Calculated properties

hexagonal TiZr [P-6m2, hexagonal] by DFT-r2SCAN -> magnetic moment 0.0 μB/atom
Mg2PN3 [Cc] by DFT-r2SCAN -> magnetic moment 0.0 μB/atom
monoclinic BeHfN2 [P21/c, monoclinic] by DFT-r2SCAN -> cell volume per atom 10 Å³/atom
hexagonal BFeTa [P-62m, hexagonal] by DFT-r2SCAN -> density 12.49 g/cm³, ΔE vs. competing phases 24 meV/atom, atomisation energy per atom 6.84 eV/atom, density of states at the Fermi energy 0.48 per eV per atom